AlIr (Pm$\bar{3}$m), cleavage on the (100) plane, cleaved with a step, in-plane cell dimensions 4.23 × 4.23 Å; r2SCAN+rVV10 on r2SCAN geometries (remark: not checked against measurements); relaxed work of separation W$_{sep}$ for the lowest-energy structure found with r2SCAN (both surfaces combined) 5.52 J/m^2
nickel monoaluminide (NiAl) (Pm$\bar{3}$m), cleavage on the (310) plane, cleavage across an interplanar gap of 0.90 Å, exposing Ni and Al atoms on each side; PBEsol on rescaled r2SCAN geometries (remark: not checked against measurements; may be of another magnetic state); relaxed work of separation W$_{sep}$ in the 1×1 surface cell (both surfaces combined) 4.78 J/m^2; sum of the unrelaxed surface energies of the two cleavage faces (γ$_1$ + γ$_2$) 5.03 J/m^2; peak cohesive stress in unrelaxed cleavage, approximated by the stress at r2SCAN's peak-stress opening 27.3 GPa
iron monoaluminide (FeAl) (Pm$\bar{3}$m), cleavage on the (100) plane, cut between atomic planes 1.42 Å apart, with Fe outermost on one side and Al on the other, reconstructed in a cell of 2.84 × 5.68 Å; RPBE on rescaled r2SCAN geometries (remark: not checked against measurements); relaxed work of separation W$_{sep}$ for the lowest-energy structure found with r2SCAN (both surfaces combined) 4.33 J/m^2
titanium nitride (TiN) (Fm$\bar{3}$m), cleavage on the (311) plane, cleaved along a stepped path, lateral cell parameters 5.18 Å, 5.98 Å and 107°; r2SCAN (remark: not checked against measurements; r2SCAN probably overstates the clean faces' magnetism); relaxed work of separation W$_{sep}$ for the lowest-energy structure found with r2SCAN (both surfaces combined) 4.91 J/m^2
gallium oxide (Ga$_2$O$_3$) (C2/m), cleavage on the (-111) plane, β-Ga2O3 structure, b < c < a, β = 104°, cleaved between atomic layers 0.30 Å apart, both surfaces O-terminated; r2SCAN (remark: not checked against measurements); relaxed work of separation W$_{sep}$ in the 1×1 surface cell (both surfaces combined) 3.08 J/m^2; sum of the unrelaxed surface energies of the two cleavage faces (γ$_1$ + γ$_2$) 4.30 J/m^2; theoretical cohesive strength for rigid-block separation 33.9 GPa; separation δ at maximum traction 0.45 Å; unrelaxed cleavage energy per broken bond 1.76 eV
TaC (Fm-3m), cleavage on the (110) plane, with a stepped cut in a cell of 4.46 × 6.31 Å; r2SCAN (remark: not checked against measurements; may depend on the slab's thickness; r2SCAN probably overstates the clean faces' magnetism); relaxed work of separation W$_{sep}$ for the lowest-energy structure found with r2SCAN (both surfaces combined) 5.08 J/m^2
copper (Cu) (Fm$\bar{3}$m), cleavage through a sheet of V on Cu sites in the (111) plane, 4.52 V atoms/nm² (1 per 4 primitive surface cells), charge-neutral supercell, cleaved between atomic layers 2.06 Å apart; PBEsol on rescaled r2SCAN geometries (remark: not checked against measurements); relaxed work of separation W$_{sep}$ (both surfaces combined) 3.41 J/m^2
nickel monosilicide (NiSi) (Pnma), cleavage on the (100) plane, MnP-type structure, axes b < a < c, cut between atomic planes 0.87 Å apart, with Ni outermost on one side and Si on the other, reconstructed in a cell of 5.56 × 6.69 Å; PBEsol on rescaled r2SCAN geometries (remark: not checked against measurements; may be of another magnetic state); relaxed work of separation W$_{sep}$ for the lowest-energy structure found with r2SCAN (both surfaces combined) 4.42 J/m^2
beryllium (Be) (P6$_3$/mmc), cleavage on the (11-20) plane, cleaved between atomic layers spaced 1.13 Å apart; r2SCAN+rVV10 on r2SCAN geometries (remark: not checked against measurements); relaxed work of separation W$_{sep}$ in the 1×1 surface cell (both surfaces combined) 4.73 J/m^2; sum of the unrelaxed surface energies of the two cleavage faces (γ$_1$ + γ$_2$) 4.86 J/m^2; peak cohesive stress in unrelaxed cleavage, approximated by the stress at r2SCAN's peak-stress opening 35.5 GPa
titanium disilicide (TiSi$_2$) (Fddd), cleavage on the (011) plane, C54, lattice parameters b < a < c, interplanar spacing at the cut 2.08 Å, Ti and Si in the top layer of each surface; PBEsol on rescaled r2SCAN geometries (remark: not checked against measurements; may be of another magnetic state); relaxed work of separation W$_{sep}$ in the 1×1 surface cell (both surfaces combined) 4.22 J/m^2; sum of the unrelaxed surface energies of the two cleavage faces (γ$_1$ + γ$_2$) 4.47 J/m^2; peak cohesive stress in unrelaxed cleavage, approximated by the stress at r2SCAN's peak-stress opening 32.8 GPa
titanium dioxide (TiO$_2$) (P4$_2$/mnm), cleavage on the (100) plane, tetragonal rutile structure, split between adjacent oxygen planes spaced 0.50 Å apart; r2SCAN (remark: not checked against measurements); relaxed work of separation W$_{sep}$ in the 1×1 surface cell (both surfaces combined) 1.856 J/m^2; sum of the unrelaxed surface energies of the two cleavage faces (γ$_1$ + γ$_2$) 3.54 J/m^2; theoretical cohesive strength for rigid-block separation 27.1 GPa; separation δ at maximum traction 0.51 Å; unrelaxed cleavage energy per broken bond 1.50 eV
silicon nitride (Si$_3$N$_4$) (P6$_3$/m), cleavage on the (11-20) plane, β-Si$_3$N$_4$ prototype, two N-terminated fracture surfaces made by partitioning the atoms of a single plane between them; r2SCAN+rVV10 on r2SCAN geometries (remark: not checked against measurements); relaxed work of separation W$_{sep}$ in the 1×1 surface cell (both surfaces combined) 4.78 J/m^2
aluminum (Al) (Fm$\bar{3}$m), cleavage on the (310) plane, cleaved between atomic layers spaced 0.63 Å apart; r2SCAN+rVV10 on r2SCAN geometries (remark: not checked against measurements); relaxed work of separation W$_{sep}$ in the 1×1 surface cell (both surfaces combined) 2.69 J/m^2; sum of the unrelaxed surface energies of the two cleavage faces (γ$_1$ + γ$_2$) 2.74 J/m^2; peak cohesive stress in unrelaxed cleavage, approximated by the stress at r2SCAN's peak-stress opening 15.4 GPa
Ru (P63/mmc), cleavage through a sheet of interstitial H in the (0001) plane, 15.79 H per nm² or 1 per primitive cell of the plane, neutral cell, cut between atomic planes 2.13 Å apart; RPBE on rescaled r2SCAN geometries (remark: not checked against measurements); relaxed work of separation W$_{sep}$ (both surfaces combined) 2.73 J/m^2
cobalt disilicide (CoSi$_2$) (Fm$\bar{3}$m), cleavage on the (110) plane, CaF2-type, interlayer spacing of 1.88 Å at the cleavage plane, mixed Co–Si termination on both faces; PBEsol on rescaled r2SCAN geometries (remark: not checked against measurements); relaxed work of separation W$_{sep}$ in the 1×1 surface cell (both surfaces combined) 3.98 J/m^2; sum of the unrelaxed surface energies of the two cleavage faces (γ$_1$ + γ$_2$) 4.02 J/m^2; peak cohesive stress in unrelaxed cleavage, approximated by the stress at r2SCAN's peak-stress opening 30.7 GPa
silicon (Si) (Fd$\bar{3}$m), cleavage on the (111) plane, cleaved between atomic layers spaced 2.36 Å apart; r2SCAN+rVV10 on r2SCAN geometries (remark: not checked against measurements); relaxed work of separation W$_{sep}$ in the 1×1 surface cell (both surfaces combined) 3.40 J/m^2; sum of the unrelaxed surface energies of the two cleavage faces (γ$_1$ + γ$_2$) 3.46 J/m^2; peak cohesive stress in unrelaxed cleavage, approximated by the stress at r2SCAN's peak-stress opening 22.8 GPa
titanium (Ti) (P6$_3$/mmc), cleavage on the (0001) plane, cleaved between atomic layers spaced 2.32 Å apart; RPBE on rescaled r2SCAN geometries (remark: not checked against measurements; in r2SCAN the structure is unstable, or nearly so, even before it's strained); relaxed work of separation W$_{sep}$ in the 1×1 surface cell (both surfaces combined) 3.61 J/m^2; sum of the unrelaxed surface energies of the two cleavage faces (γ$_1$ + γ$_2$) 3.75 J/m^2; peak cohesive stress in unrelaxed cleavage, approximated by the stress at r2SCAN's peak-stress opening 20.2 GPa
molybdenum disilicide (MoSi$_2$) (I4/mmm), cleavage on the (111) plane, C11b-type, Si/Si cleavage, interplanar distance 0.37 Å at the cut; r2SCAN (remark: not checked against measurements); relaxed work of separation W$_{sep}$ in the 1×1 surface cell (both surfaces combined) 4.95 J/m^2; sum of the unrelaxed surface energies of the two cleavage faces (γ$_1$ + γ$_2$) 5.31 J/m^2; theoretical cohesive strength for rigid-block separation 38.3 GPa; separation δ at maximum traction 0.6 Å; unrelaxed cleavage energy per broken bond 0.76 eV
carbon (C) (Fd$\bar{3}$m), cleavage on the (110) plane, cleaved with a step, in-plane cell dimensions 2.52 × 7.12 Å; r2SCAN+rVV10 on r2SCAN geometries (remark: not checked against measurements); relaxed work of separation W$_{sep}$ for the lowest-energy structure found with r2SCAN (both surfaces combined) 10.57 J/m^2
silver (Ag) (Fm$\bar{3}$m), cleavage on the (100) plane, cleaved between atomic layers spaced 2.05 Å apart; PBEsol on rescaled r2SCAN geometries (remark: not checked against measurements); relaxed work of separation W$_{sep}$ in the 1×1 surface cell (both surfaces combined) 2.25 J/m^2; sum of the unrelaxed surface energies of the two cleavage faces (γ$_1$ + γ$_2$) 2.25 J/m^2; peak cohesive stress in unrelaxed cleavage, approximated by the stress at r2SCAN's peak-stress opening 14.9 GPa
Al2O3 (R-3c), cleavage on the (10-10) plane, corundum-type structure, cut between atomic planes 1.15 Å apart, with O outermost on both sides; r2SCAN+rVV10 on r2SCAN geometries (remark: not checked against measurements; may depend on the slab's thickness); relaxed work of separation W$_{sep}$ in the 1×1 surface cell (both surfaces combined) 5.41 J/m^2
rhodium (Rh) (Fm$\bar{3}$m), cleavage through a sheet of Al on Rh sites in the (111) plane, 4.0 Al atoms/nm² (1 per 4 primitive surface cells), charge-neutral supercell, cleaved between atomic layers 2.19 Å apart; r2SCAN+rVV10 on r2SCAN geometries (remark: not checked against measurements); relaxed work of separation W$_{sep}$ (both surfaces combined) 5.21 J/m^2
diplatinum silicide (Pt$_2$Si) (I4/mmm), cleavage on the (100) plane, cleavage across an interplanar gap of 1.97 Å, exposing Pt and Si atoms on each side; r2SCAN (remark: not checked against measurements); relaxed work of separation W$_{sep}$ in the 1×1 surface cell (both surfaces combined) 3.37 J/m^2; sum of the unrelaxed surface energies of the two cleavage faces (γ$_1$ + γ$_2$) 3.60 J/m^2; theoretical cohesive strength for rigid-block separation 29.6 GPa; separation δ at maximum traction 0.45 Å; unrelaxed cleavage energy per broken bond 0.66 eV
NbC (Fm-3m), cleavage on the (100) plane, cut between atomic planes 2.24 Å apart, with Nb and C outermost on both sides; r2SCAN+rVV10 on r2SCAN geometries (remark: not checked against measurements); relaxed work of separation W$_{sep}$ in the 1×1 surface cell (both surfaces combined) 3.68 J/m^2; sum of the unrelaxed surface energies of the two cleavage faces (γ$_1$ + γ$_2$) 4.51 J/m^2; peak cohesive stress in unrelaxed cleavage, approximated by the stress at r2SCAN's peak-stress opening 33.9 GPa
cobalt (Co) (Fm$\bar{3}$m), cleavage on the (111) plane, cleaved between atomic layers spaced 2.00 Å apart; r2SCAN+rVV10 on rescaled PBEsol geometries (remark: not checked against measurements); relaxed work of separation W$_{sep}$ in the 1×1 surface cell (both surfaces combined) 5.52 J/m^2; sum of the unrelaxed surface energies of the two cleavage faces (γ$_1$ + γ$_2$) 5.64 J/m^2; critical cleavage stress σ$_c$ for rigid separation, estimated at the PBEsol peak-stress opening 40.4 GPa
the C54 TiSi2(001) / about 10 Å of melt-quenched TaN / C54 TiSi2(001) junction, mean of 3 small samples, listed from the bottom up, close-packed rows parallel, with a the shortest axis and c the longest; r2SCAN (remark: this method missed its lab check; a learned potential made the glass; the parted faces rebuild; it has moments that may be an artifact); relaxed work of separation at the weakest rigid cut 2.97 J/m^2
lead sulfide (PbS) (Fm$\bar{3}$m), cleavage on the (110) plane, cleaved with a step, in-plane cell dimensions 5.98 × 8.45 Å; HSE06 on r2SCAN geometries (remark: not checked against measurements; may depend on the slab's thickness); relaxed work of separation W$_{sep}$ for the lowest-energy structure found with r2SCAN (both surfaces combined) 0.504 J/m^2
scandium trialuminide (Al$_3$Sc) (Pm$\bar{3}$m), cleavage on the (110) plane, L12 structure, cut between atomic planes 1.44 Å apart, with Al and Sc outermost on one side and Al on the other; r2SCAN+rVV10 on r2SCAN geometries (remark: not checked against measurements); relaxed work of separation W$_{sep}$ in the 1×1 surface cell (both surfaces combined) 3.46 J/m^2; sum of the unrelaxed surface energies of the two cleavage faces (γ$_1$ + γ$_2$) 3.59 J/m^2; peak cohesive stress in unrelaxed cleavage, approximated by the stress at r2SCAN's peak-stress opening 20.4 GPa
ruthenium aluminide (RuAl) (Pm$\bar{3}$m), cleavage on the (100) plane, interlayer spacing 1.49 Å at the cut, Ru termination on one face and Al on the other; r2SCAN+rVV10 on r2SCAN geometries (remark: not checked against measurements; r2SCAN probably overstates the clean faces' magnetism); relaxed work of separation W$_{sep}$ in the 1×1 surface cell (both surfaces combined) 6.20 J/m^2; sum of the unrelaxed surface energies of the two cleavage faces (γ$_1$ + γ$_2$) 6.67 J/m^2; peak cohesive stress in unrelaxed cleavage, approximated by the stress at r2SCAN's peak-stress opening 38.2 GPa
barium fluoride (BaF$_2$) (Fm$\bar{3}$m), cleavage on the (211) plane, CaF2-type, interlayer spacing of 1.26 Å at the cleavage plane, mixed Ba–F termination on both faces; HSE06 on r2SCAN geometries (remark: not checked against measurements); relaxed work of separation W$_{sep}$ in the 1×1 surface cell (both surfaces combined) 0.906 J/m^2
lithium tantalate (LiTaO$_3$) (R3c), cleavage on the (11-20) plane, LiNbO3-type structure, a cut that shares one atomic plane's atoms between the two sides, with Li and Ta outermost on both sides; PBEsol on rescaled r2SCAN geometries (remark: not checked against measurements; may depend on the slab's thickness; the slab may have begun to change phase, so it may depend on the thickness); relaxed work of separation W$_{sep}$ in the 1×1 surface cell (both surfaces combined) 2.58 J/m^2
iron (Fe) (Im$\bar{3}$m), cleavage through a sheet of Pd on Fe sites in the (110) plane, 4.55 Pd atoms/nm² (1 per 4 primitive surface cells), charge-neutral supercell, cleaved between atomic layers 1.97 Å apart; r2SCAN on rescaled PBEsol geometries (remark: not checked against measurements); relaxed work of separation W$_{sep}$ (both surfaces combined) 4.64 J/m^2